When P42/nmc tetragonal ZrO2, Pr on 18.8% of cation sites, compensating O vacancies on 4.69% of O sites (stress-free, Zr26Pr6O61 SQS supercell, one configuration) is calculated with r²SCAN+rVV10 (remark: the tetragonal cell is distorted, and is tetragonal only on average; nearer to cubic than to tetragonal), the effective coordination number of Pr is 7.5, the mean bond length of Pr is 2.419 Å, the effective coordination number of Zr is 6.6, the mean bond length of Zr is 2.150 Å, the effective coordination number of O is 3.4 and the mean bond length of O is 2.177 Å.

When Pr-doped orthorhombic Pbcn HfO2 with 12.5% of cation sites doped and charge-compensating O vacancies on 3.12% of O sites (stress-free, Hf28Pr4O62 SQS supercell, one configuration) is calculated with r²SCAN+rVV10, the effective coordination number of Pr is 6.5, the mean bond length of Pr is 2.370 Å, the effective coordination number of Hf is 5.8, the mean bond length of Hf is 2.089 Å, the effective coordination number of O is 2.9 and the mean bond length of O is 2.106 Å.